Calculated properties

According to r2SCAN+U, MnCoCaO5 in P-1, triclinic has a density of 4.27 g/cm³ and an energy above competing phases of 22 meV/atom.